Computed values

- periodic (111) heterostructure of alternating BaTiO3 and CaTiO3 perovskite layers, 3 and 1 cation planes in turn, stress-free, space group P1, pseudocubic axes a ≤ b ≤ c: LDA (remark: not checked against measurements) lattice constant a 3.893 Å, lattice constant b 3.899 Å, lattice constant c 3.973 Å, volume per formula unit 60.31 Å³, mean bond angle at the anions that join octahedra 172.1 degrees, largest deviation of a cell angle from 90° 0.2 degrees
- rs-AlN doped with 6.25 cat.% Ca and compensated by V_N on 2.08% of the N sites, stress-free, one quasi-random Al45Ca3N47 cell: r2SCAN+rVV10 effective coordination number of Al 5.7, mean bond length of Al 2.025 Å, effective coordination number of Ca 6.0, mean bond length of Ca 2.233 Å, effective coordination number of N 5.7, mean bond length of N 2.031 Å
- amorphous 3:2:1 indium-gallium-zinc oxide, O atom (bonded to 3 In; 3.19 Å from the defect) at interstitial H (charge +1; as a hydroxyl; nearest metals Ga at 2.5 Å, In at 2.6 Å, Ga at 2.6 Å, In at 2.7 Å and In at 2.8 Å): r²SCAN (remark: not checked against measurements; a learned potential made the glass; without the cell's charged background, about 0.2 eV higher per unit of positive charge; with the core hole its sign may differ) initial-state O 1s binding-energy shift (relative to its element's mean in the defect-free film) -0.94 eV, initial-state O 1s binding-energy shift (relative to the same atom without the defect) 0.22 eV
- m-ZrO2, gold replacing zirconium, net spin 0 μB at charge +1 and 1 μB at charge 0: HISS (remark: one charge is never the lowest (negative U); from an extrapolated curve; such values missed their lab check) relaxation energy (charge +1, from the geometry of charge 0) 4.35 eV
- melt-quenched amorphous InGaZnO4 (quench rate 270 K/ps), O atom (neighbours Zn at 2.01 Å (which has 4 O), Zn at 2.06 Å (4 O), In at 2.21 Å (5 O), In at 2.22 Å (5 O)), defect-free, quenched sample 8, 1 eV broadening, energy scale calibrated to ZnO's measured peak: r2SCAN with half a core hole (remark: not checked against measurements; a learned potential made the glass) peak cross-section of the O K-edge absorption (1st of 3 peaks) 1.44 Mb, peak cross-section of the O K-edge absorption (2nd of 3 peaks) 0.78 Mb, peak cross-section of the O K-edge absorption (3rd of 3 peaks) 0.59 Mb
- monoclinic Ga2O3, magnesium–sulfur defect pair (Mg_Ga–S_O), charge 0, spin 1/2, on the O site with 3 Ga at a mean 1.91 Å and the Ga site with 6 O at a mean 2.00 Å, about C1 symmetry, nucleus: O with 3 Ga at 1.86 to 2.03 Å and 1 Mg at 2.14 Å, 2.98 Å from the atom with the most spin: PBEsol on HSE06 geometries (remark: this charge is never the stable one) isotropic ¹⁷O hyperfine coupling a -7.28 MHz, axial ¹⁷O hyperfine coupling b (A∥ = a + 2b) -3.99 MHz, net spin on the atom (in its Voronoi cell) 0.024 electrons
- a-In2O3:F_i, mean over sites: HSE06 + transition-state theory with r2SCAN prefactors (remark: a learned potential made the glass; not checked against measurements; a lower hop is often missed; one hop doesn't show how mobile it is) log10 of the lowest-barrier hop's rate per second (charge -1, F moves to another place, at 100 °C) -0.4, log10 of the lowest-barrier hop's rate per second (charge -1, F moves to another place, at 250 °C) 3.4, log10 of the lowest-barrier hop's rate per second (charge -1, F moves to another place, at 400 °C) 5.4
- RuO(NH2)2F2···NH3 precursor complex on the gas-phase protolysis pathway to RuO(NH2)3F + HF, singlet: ωB97X-D3(BJ) entropy at 298 K and 1 bar relative to the separated reactants -109.5 J/(mol K), total Hirshfeld charge on the first reactant's atoms -0.07 e
- diamond-cubic Ge in Fd-3m, C on Ge's site next to a vacancy of Ge, in its lowest form at each charge: HSE (remark: the spin is unsure) transition level above valence band (0/-1) 0.17 eV, pressure coefficient of the transition level's height above the valence band (0/-1) 1 meV/GPa, pressure coefficient of the transition level's depth below the conduction band (0/-1) 49 meV/GPa
- hydroxylated α-Al2O3(0001), with 15.3 bridging OH per nm², reaction O-H* + TiBr4 → O-TiBr3* + HBr (first ligand exchange), 1.37 nm² cell: r2SCAN+rVV10 (remark: not checked against measurements) adsorption energy before reaction (negative if bound) -1.52 eV, reaction energy (from the separated reactants to the separated products) -0.71 eV, reaction energy (from the separated reactants to the separated products, at the best site found) -1.34 eV, reaction energy (from the separated reactants to the adsorbed products, before desorption) -1.18 eV, desorption energy of the gaseous product 0.47 eV
- GaSb in F-43m, Be on Ga's site at the Sb core of the 30° Shockley partial, Burgers vector 1/6⟨112⟩, line along ⟨110⟩, glide plane (111), core structure: glide set, with its core atoms paired along the line, one defect per 17.3 Å of line: r²SCAN (remark: this method missed its lab check in Si; includes the potential of a charged line, which depends on the cell) binding energy to the dislocation (positive if they attract, charge -1) 0.18 eV
- In-Zn-O in the amorphous phase (In:Zn at. ratio 1:5), O atom (bonded to 4 Zn; 3.54 Å from the defect) at an O vacancy holding one H (charge +1; as H on metal; the missing O was bonded to 4 Zn; nearest metals Zn at 1.9 Å, Zn at 1.9 Å, Zn at 2.1 Å, Zn at 2.6 Å and Zn at 3.2 Å): LAK on r2SCAN geometries (remark: such values missed their lab check; a learned potential made the glass) quadrupole coupling C_Q of ¹⁷O -3.17 MHz
- AlN(0001) with NH3 adsorbed on a quarter of the first-layer Al atoms and NH2 on all the others, surface N atom (bonded to 2 H and Al, and to Al of the adsorbate; accepting an H bond from N, donating 2 H bonds to N; 0.1 Å above the adsorbate-free surface's top heavy atom) beside intact adsorbed AlEt3, coverage 1.00 per nm²: PBEsol ΔSCF on r2SCAN+rVV10 geometries (remark: its lab check passed, but had no case like this; the slab has an unscreened polarization field; the slab's own field lowers the top's lines by roughly 0.55 eV against the substrate's) core-level N 1s binding energy (from the vacuum level of the adsorbate-free surface, calibrated to one measured line) 401.90 eV, core-level N 1s binding-energy shift (relative to the substrate's own line) 1.06 eV
- amorphous 1:4:1 indium-gallium-zinc oxide, O atom (of a hydroxyl; neighbours Zn at 1.92 Å (which has 3 O), Zn at 2.06 Å (4 O), Ga at 2.22 Å (6 O); H at 0.968 Å; 0.97 Å from the defect) at an O vacancy holding two H (charge +2; as one H on metal and a hydroxyl; the missing O was bonded to 1 In, 1 Ga and 2 Zn; nearest metals Zn at 1.9 Å, Zn at 2.0 Å, Ga at 2.2 Å, In at 2.4 Å and Ga at 3.5 Å): r²SCAN (remark: not checked against measurements; a learned potential made the glass; the structure isn't a minimum in HSE06; without the cell's charged background, about 0.2 eV higher per unit of positive charge; with the core hole its sign may differ) initial-state O 1s binding-energy shift (relative to its element's mean in the defect-free film) 0.90 eV, initial-state O 1s binding-energy shift (relative to the same atom without the defect) 1.14 eV
- zinc blende GaP in F-43m, nitrogen–hydrogen defect pair (N_P–H_i), charge -1, atom: N with 4 Ga at 1.99 to 2.09 Å, part of the defect: PBEsol ΔSCF on r2SCAN geometries (remark: such values missed their lab check; one k-point can split like atoms by about 0.3 eV) core-level N 1s binding-energy shift (relative to N on P's site at charge 0) -0.71 eV
- polar orthorhombic (Pca21) HfO2 with Lu on 6.25% of the cation sites and compensating vacancies on 1.56% of the O sites, (111) film at -2% biaxial strain, one quasi-random Hf30Lu2O63 cell, uniform polarization reversal through the tetragonal structure: LDA (remark: the same calculation in r2SCAN+rVV10 missed its lab check; real films switch at far lower fields) intrinsic coercive field from the path's steepest slope (forward) 12.5 MV/cm, intrinsic coercive field from the path's steepest slope (backward) 11.3 MV/cm
- the reaction SiH3N(CH3)2* → N(CH3)2* + SiH3* on Si-terminated IrSi(011) (axes b < a < c) precovered with 5.1 F per nm², 1.57 nm² cell: harmonic transition-state theory on rev-vdW-DF2 (remark: this method missed its lab check on clean surfaces' barriers; it may split as it lands; the surface itself rearranges; only an estimate, as no saddle converged; may be too fast, as any rise to the separated fragments isn't counted) log10 of the forward rate constant in s⁻¹ (200 °C) 2.7, log10 of the forward rate constant in s⁻¹ (300 °C) 4.3, log10 of the forward rate constant in s⁻¹ (400 °C) 5.4
- N1 Nb2 in P-31m, Zr in solid solution, rich limits set by the pure elements or spontaneous vacancies, ignoring other compounds: optB86b-vdW on r2SCAN geometries (remark: the same calculation in r2SCAN missed its lab check) equilibrium activation energy of diffusion by Nb vacancies, from its most stable site (Nb-rich) 6.16 eV, equilibrium activation energy of diffusion by Nb vacancies, from its most stable site (N-rich) 4.58 eV
- Mo1 S2, molybdenum recoil atom, 2H polytype, bonded to 6 S, 150-atom cell at 0 K, at r2SCAN+rVV10's lattice, kicked along [-1 0.52 0.48 0.11], 36° from pointing at a bonded neighbour, on a line that passes 0.9 Å from the Mo atom 3.0 Å ahead: r2SCAN molecular dynamics (remark: not checked against measurements; from the kinematics of one head-on collision with a free atom) minimum H ion energy to give the threshold recoil (for any lasting damage) 756 eV, minimum He ion energy to give the threshold recoil (for any lasting damage) 202 eV, minimum B ion energy to give the threshold recoil (for any lasting damage) 85.4 eV, minimum F ion energy to give the threshold recoil (for any lasting damage) 56.4 eV, minimum Ar ion energy to give the threshold recoil (for any lasting damage) 37.5 eV, minimum As ion energy to give the threshold recoil (for any lasting damage) 31.6 eV
- ordered Hf0.5Zr0.5O2 in Pc, gallium–lanthanum defect pair (Ga_Hf–La_Zr), polar orthorhombic phase, Hf and Zr in alternate (001) planes, charge -1, spin 1/2, about C1 symmetry, nucleus: Ga with 5 O at 1.89 to 2.10 Å, part of the defect, 2.69 Å from the atom with the most spin: DD-PBE0 on HSE06 geometries (remark: this charge is never the stable one; the isotropic part lacks core polarization) isotropic ⁶⁹Ga hyperfine coupling a -27.4 MHz, axial ⁶⁹Ga hyperfine coupling b (A∥ = a + 2b) 0.30 MHz
- interstitial O near the interface of amorphous HfO2 on amorphous InGa3Zn2O8, 0.2 Å into the amorphous InGa3Zn2O8 from interface 1, bonded to 1 Hf + 1 O + 1 Zn at charge 0, bonded to 1 Hf + 1 In + 1 Zn at charge -2: HSE (remark: one site in one model; a metastable level; the glass itself may hold the carrier; not converged with the cell's size; this method missed its lab check) transition level above valence band of amorphous InGa3Zn2O8 (0/-1) 2.20 eV, transition level below conduction band of amorphous InGa3Zn2O8 (0/-1) 0.66 eV, transition level above valence band of amorphous HfO2 (0/-1) 1.64 eV, transition level below conduction band of amorphous HfO2 (0/-1) 3.91 eV
- aqueous cleavage of the Ge-Ge bond of Ge(OGeH3)(GeH3)2-GeH3 (a cluster model of germanium under its native oxide) by F⁻, 3 further explicit waters, etchant at 1 mol/L, direct path with no adduct: ωB97M-V/SMD//B3LYP-D4 (remark: this method missed its lab check) Gibbs energy of the reactant complex relative to the separated reactants (25 °C) 29.2 kJ/mol, Gibbs energy of the intermediate relative to the separated reactants (with the bond broken and a new group on the center, 25 °C) 108.9 kJ/mol, Gibbs energy of the second transition state relative to the separated reactants (Ge-O forms and H transfer, 25 °C) 133.7 kJ/mol, Gibbs energy of the product complex relative to the separated reactants (25 °C) 46.2 kJ/mol
- gas-phase reaction In(NH2)Cl2 + NH3 → In(NH2)2Cl + HCl: ωB97X-D3(BJ) In-N distance (new bond in the first product) 2.00 Å, In-N Mayer bond order (new bond in the first product) 1.11, Hirshfeld charge on the In in the first product 0.69 e, H-Cl distance (new bond in the second product) 1.28 Å, H-Cl Mayer bond order (new bond in the second product) 0.99
- bare (110) surface of rutile SnO2, C atom (in C9H17HfN2; bonded to H, 2 C and Hf; one of 5 alike) of reacted HfCp(NMe2)3 (split into C9H17HfN2 (on O) and C2H6N (on Sn)), coverage 0.78 per nm²: r2SCAN ΔSCF on r2SCAN+rVV10 geometries (remark: not checked against measurements; other products may be lower) core-level C 1s binding-energy shift (relative to C bonded to H, 2 C and Hf in gaseous HfCp(NMe2)3) 0.85 eV, initial-state part of the C 1s shift (relative to C bonded to H, 2 C and Hf in gaseous HfCp(NMe2)3) 1.82 eV, final-state (screening) part of the C 1s shift (relative to C bonded to H, 2 C and Hf in gaseous HfCp(NMe2)3) -0.97 eV